First-principles data

We ran DFT-r2SCAN on interstitial O atom at the boundary between fcc Cu grains meeting on (1 -4 1)/(-11 -4 5), asymmetric Σ27, 35.4° (site ranked 2 of 91 from the most stable by a learned potential, 1.23 solute atoms per nm²) and found that its minimum O-Cu distance is 2.01 Å, its q_Bader(O solute) is -1.12 e and its Voronoi atomic volume at the oxygen solute is 9.3 Å^3.